Simulation summary

Task: estimate the rev-vdW-DF2 result for the reaction BHBr* → BH* + Br* on W(110).
Answer: r(B···Br) of the scissile bond in the transition structure 2.24 Å, abs(ν_imag) at the TS, rigid slab 112 cm^-1, q_ads(TS), net Bader charge -0.88 e and ZPE correction to Ea,fwd -0.03 eV